At the rVV10 level, antimony triiodide (#162) shows an elastic stiffness constant C33 of 22.62 GPa, an elastic stiffness constant C44 of 5.42 GPa and a Voigt-Reuss-Hill Poisson ratio ν_VRH of 0.290.

At the MACE-MPA-0 (machine-learned potential) level, YNbN2 (#156) (ordered P3m1 structure with 12% unlike-atom pairs) shows an isotropic shear modulus μ (Hill approximation) of 126.2 GPa, a Young's modulus (Voigt–Reuss–Hill average) of 319.9 GPa, a highest Γ-point phonon frequency of the simulation cell of 618.0 cm-1, a relative energy vs. P63/mmc ordering of 172.4 meV atom⁻¹, a Voigt-Reuss-Hill Poisson ratio ν_VRH of 0.268 and a vL (polycrystal) of 7.564 km/s.

At the r2SCANh level, Ca2MnSbO6 (#12) (under +2.4% shear between [001] and [010]) (remark: not the ground state) shows a largest on-site spin moment of 3.461 μ_B.

At the r²SCAN level, Pb6CdSe7 (#139) shows a hole effective mass (harmonic mean over directions) of 0.211 m0.

According to HSE06+D3(BJ), C12H12I4CuN2 (P-1) has a formation energy of -0.14 eV atom⁻¹.

According to r2SCAN-L, Ni2AuZn (#139) ((001) biaxial strain, ε = -2.25%) (remark: doubtful: the average over energy may be far from the value at the Fermi level itself, and can even change the other way) has a density of states N(E) averaged over approximately EF ± 0.2 eV of 0.888 states/eV per atom.

According to MVS, ordered CrSeCl0.5I0.5 (#25) (remark: doubtful: the gap is so narrow that the bands may be crossed or inverted) has a computed energy band gap of 0.14 eV.

According to HSE06, Al7NP6 (#160) has a computed minimum direct band gap of 1.526 eV.

According to HSE06, NaAuTe2 (#12) (+2% (001) biaxial strain, out-of-plane dimension fixed) has a density of states N(E) averaged over approximately EF ± 0.2 eV of 0.144 states/eV per atom.

At the WC level, Sr6In2O (#225) shows a formation energy of -0.82 eV atom⁻¹.

According to MACE-MPA-0 (machine-learned potential), HfNi6Al (Amm2) has a formation energy of -0.48 eV atom⁻¹.

According to PET-MAD-S 1.6 (machine-learned potential), Sr2Pd3CdBi4 (#115) has a formation energy of -0.58 eV atom⁻¹.

At the LDA level, rock-salt ScN (Fm-3m) (+1% biaxial strain in the (001) plane, other dimensions held) shows a density of states N(E) averaged over approximately EF ± 0.2 eV of 0.027 states/eV per atom.

At the PET-OMAD-S (machine-learned potential) level, PbSnTe2 (P-1) (P-1 order) shows a formation energy of -0.33 eV atom⁻¹.

According to r²SCAN, Na3CrI6 (P-31c) has a net magnetization of 0.30 μ_B/atom.

At the PBEsol level, Ca5Pt4 (#12) ((001) biaxial strain, ε = +2.25%) shows a mean atomic volume of 23.8 Å³/atom.

At the r²SCAN level, PdIrSi2 (#99) shows a formation energy of -0.50 eV atom⁻¹.

At the r2SCAN0 level, SbGaO2Se (#99) ((001) biaxial strain, ε = +1.5%) shows a computed energy band gap of 2.23 eV.

According to HSE06, ZrW3Si2 (#42) has a computed energy band gap of 0.00 eV.

According to MACE-MPA-0 (machine-learned potential), InAlSbAs (Pmm2) (remark: without LO-TO splitting) has an ω_max(Γ) of 299 cm-1.

According to r2SCAN+rVV10, La5ZnPb3 (#193) (+1.6% (0001) biaxial strain, out-of-plane dimension fixed) has a computed energy band gap of 0.00 eV.

According to r²SCAN, magnesium hafnate (#148) (remark: doubtful) has a hole effective mass (harmonic mean over directions) of 2.145 m0.

At the TM level, Mn2Ir5Rh5 (Pmmm) shows a density of states N(E) averaged over approximately EF ± 0.4 eV of 1.010 states/eV per atom, a spin polarisation near the Fermi level of 25.01 % and a largest on-site spin moment of 2.892 μ_B.

According to PBEsol, Ta3Nb4C2N5 (#160) (pressurized to 8 GPa) has a computed energy band gap of 0.00 eV.